Computed values

r2SCAN-D4/SMD//B3LYP-D4 predicts that the aqueous-phase hydrolysis of the Si-O linkage by H$_{3}$O⁺ in the SiF$_{3}$-OSi(OH)$_{3}$ cluster representing SiO$_{2}$ (plus 4 explicit H2O, etchant conc. 1 M, proceeding associatively) (remark: this method missed its lab check; in ωB97M-V/SMD it lies below a neighboring minimum, so is no barrier from that side; probably too high, as the hydronium must stay beside the bond) has a ΔG of TS2 vs. separated reactants (H transfer, 25 °C) of 24.2 kJ/mol. ωB97M-V/C-PCM//B3LYP-D4 gives the aqueous cleavage of the Si-Si bond of SiH(OH)-Si on an edge of a ten-atom cage cut from silicon and capped with H, as on a (100) face (a cluster model of silicon) by acid hydrolysis with H3O⁺ (3 further explicit waters, etchant at 1 mol/L, direct path with no adduct) (remark: this method missed its lab check; in ωB97M-V/SMD it lies below a neighboring minimum, so is no barrier from that side; probably too high, as the hydronium must stay beside the bond) a Gibbs free energy change from the isolated reactants to the second transition state (involving 2 H transfers) at 25 °C of 140.3 kJ/mol. r2SCAN-D4/SMD//B3LYP-D4 gives the aqueous cleavage of the Ti-N bond of Ti(NH2)3-NHTi(NH2)3 (a cluster model of a nitrogen-rich nitride of Ti) by H2O2 (keeping its O-O bond) (3 extra explicit H2O, [etchant] = 1 M, incoming ligand coordinates to the metal first) (remark: this method missed its lab check; includes the metal's uptake of water; the metal may hold too few waters; forms with a further bridge, which can be much lower, were left out) a ΔG of TS2 vs. separated reactants (H transfer, 25 °C) of -390.9 kJ/mol, a free-energy change at 25 °C on going from the isolated reactants to the third transition state (formation of the Ti-O bond) of -405.2 kJ/mol and a third-intermediate free energy relative to infinitely separated reactants (non-water ligand added to the metal, bond still intact, T = 25 °C) of -479.8 kJ/mol. r2SCAN-D4/SMD//B3LYP-D4 gives the H$_{3}$PO$_{4}$-assisted aqueous reaction of H2O with the ring cluster Si(NH$_{2}$)$_{2}$NH(SiH$_{2}$NH) (a model of silicon nitride) that breaks the Si–N bond of Si(NH$_{2}$)$_{2}$-NH (plus 3 explicit H2O, etchant conc. 1 M, proceeding associatively) (remark: this method missed its lab check; in ωB97M-V/SMD it lies below a neighboring minimum, so is no barrier from that side) a ΔG of TS2 vs. separated reactants (H transfer, 25 °C) of -24.0 kJ/mol, a ΔG‡ of TS4 (H transfer) measured from the separated reactants at 25 °C of -75.4 kJ/mol and a ΔG (separated reactants → TS5, H transfer, T = 25 °C) of -95.0 kJ/mol. LC-ωPBE-D3(BJ)/SMD//B3LYP-D4 gives the aqueous cleavage of the Si-N bond of SiF3-NHSiF3 (a cluster model of silicon nitride) by HF2⁻ (3 further explicit waters, etchant at 1 mol/L, associative path) (remark: this method missed its lab check; in ωB97M-V/SMD it lies below a neighboring minimum, so is no barrier from that side) a Gibbs free energy change from the isolated reactants to the second transition state (involving 2 H transfers) at 25 °C of -25.0 kJ/mol. ωB97M-V/C-PCM//B3LYP-D4 predicts that the wet-etch step in which aqueous HF$_{2}$⁻ breaks the Ge-O bond of the GeO$_{2}$ cluster model Ge(OH)$_{3}$-OGe(OH)$_{3}$ (no explicit water beyond the model, etchant concentration 1 mol·L⁻¹, associative mechanism) (remark: this method missed its lab check; the vibrations don't confirm a saddle; with so few waters the separated reactants lie too high, so the etchant seems too reactive) has a ΔG(separated reactants → TS2) for Ge–O bond cleavage with transfer of hydrogen at 25 °C of 9.8 kJ/mol. ωB97M-V/SMD//B3LYP-D4 gives the aqueous cleavage of the Si-N bond of Si(NH2)3-NH2 (a cluster model of silicon nitride) by water (1 further explicit water, in pure water, associative path) (remark: this method missed its lab check; in ωB97M-V/SMD it lies below a neighboring minimum, so is no barrier from that side) a Gibbs energy at 25 °C of the second transition state, where the silicon–nitrogen bond breaks, referenced to infinitely separated reactants of -0.2 kJ/mol. ωB97M-V/SMD//B3LYP-D4 predicts that B–N bond cleavage in B(NH$_{2}$)$_{2}$–NHB(NH$_{2}$)$_{2}$ (cluster model of BN) by aqueous HF$_{2}$⁻ (plus 3 explicit H2O, etchant conc. 1 M, proceeding associatively) (remark: this method missed its lab check; in ωB97M-V/SMD it lies below a neighboring minimum, so is no barrier from that side) has a ΔG of TS2 vs. separated reactants (H transfer, 25 °C) of 51.9 kJ/mol and a free energy of the third activated complex (H transfer) relative to the sum of the individual reactant free energies at 25 °C of 50.0 kJ/mol. ωB97M-V/C-PCM//B3LYP-D4 gives the aqueous cleavage of the Ge-Si bond of GeH2-Si on an edge of a ten-atom cage cut from silicon and capped with H, as on a (100) face, with Si elsewhere (a cluster model of SiGe) by water (direct pathway with no adduct intermediate, in pure water, 3 extra water molecules treated explicitly) (remark: this method missed its lab check; in ωB97M-V/SMD it lies below a neighboring minimum, so is no barrier from that side) a ΔG of TS2 vs. separated reactants (H transfer, 25 °C) of 172.3 kJ/mol. ωB97M-V/SMD//B3LYP-D4 predicts that the aqueous cleavage of the Si-Si bond of SiH3-SiH3 (a cluster model of silicon) by OH⁻ (2 further explicit waters, etchant at 1 mol/L, associative path) (remark: this method missed its lab check; in ωB97M-V/SMD it lies below a neighboring minimum, so is no barrier from that side) has a free energy of the Si–Si cleavage transition state TS2 at 25 °C relative to the reactants at infinite separation of 24.5 kJ/mol. r2SCAN-D4/SMD//B3LYP-D4 gives the aqueous cleavage of the Si-O bond of Si(CH=CH2)(CH3)2-OSiH3 (a cluster model of a silylated oxide or low-k film) by water (helped by H3PO4) (3 further explicit waters, etchant at 1 mol/L, associative path) (remark: this method missed its lab check; in ωB97M-V/SMD it lies below a neighboring minimum, so is no barrier from that side) a relative Gibbs energy of TS2 at 25 °C (Si-O cleavage and 2 H transfers, separated reactants set to zero) of 105.6 kJ/mol. LC-ωPBE-D3(BJ)/SMD//B3LYP-D4 gives SiH$_{3}$-SiH$_{3}$ + F⁻ in water, Si-Si bond cleavage (cluster model of silicon) (no explicit water beyond the model, etchant concentration 1 mol·L⁻¹, associative mechanism) (remark: this method missed its lab check; no saddle was found, so a constrained structure stands in for it; in ωB97M-V/SMD it lies below a neighboring minimum, so is no barrier from that side; with so few waters the separated reactants lie too high, so the etchant seems too reactive) a free energy of the Si–Si cleavage transition state TS2 at 25 °C relative to the reactants at infinite separation of 36.4 kJ/mol.